| formula | case | theory | remark | base-10 logarithm of the equilibrium fractional coverage of the intact adsorbate at 250 °C, without reactions |
|---|---|---|---|---|
| a-SiO₂ with a surface OH coverage of 4.1 per nm² | HfCl4 adsorbed on a full inhibitor layer of benzotriazole (bound by benzotriazole + OH* → C6H4N3* + H2O; 2.1 per nm²), 1.45 nm² cell, gas at 10 Pa | transition-state theory on optB88-vdW//r2SCAN+rVV10 | not checked against measurements; one patch of a glass that a learned potential made; the slab has a lower form; with estimated vibrations | -1.8 |